{"formula": "BaCaGa₄", "sg": "Imm2, No. 44", "xc": "r2SCAN", "remark": "metallic, and in good metals electrons carry most of the heat", "B/G ratio": 1.33, "longitudinal speed of sound [km/s]": 4.12, "vt [km/s]": 2.52, "vm [km/s]": 2.78, "Debye temperature (ΘD) [K]": 289, "minimum phonon thermal conductivity [W/m·K]": 0.62}
{"formula": "C₆H₁₁ClNO₂Rh", "sg": "P-1, No. 2", "xc": "r2SCAN+rVV10", "electric field gradient Vzz at N [×10²¹ V/m²]": -4.61, "(Vxx − Vyy)/Vzz at the N site": 0.41, "N quadrupolar coupling constant CQ (absolute value) [MHz]": 2.28, "highest ν_NQR(N) [MHz]": 1.95, "electric field gradient Vzz at Rh [×10²¹ V/m²]": -3.40, "(Vxx − Vyy)/Vzz at the Rh site": 0.26}
{"formula": "KMnAs", "sg": "P4/nmm, No. 129", "xc": "r2SCAN+rVV10", "total magnetic moment per atom [Bohr magnetons per atom]": 0.00}
{"formula": "MgSnTeO6", "sg": "P-31c", "xc": "r2SCAN", "n(Sn 5s) per atom summed over filled states": 0.6, "centre of gravity of the occupied Sn 5s states with respect to the top of the valence band [eV]": -6.84, "n(Sn 5p) per atom summed over filled states": 0.9, "centre of gravity of the occupied Sn 5p states with respect to the top of the valence band [eV]": -4.36, "n(Te 5s) per atom summed over filled states": 0.7, "centre of gravity of the occupied Te 5s states with respect to the top of the valence band [eV]": -9.54}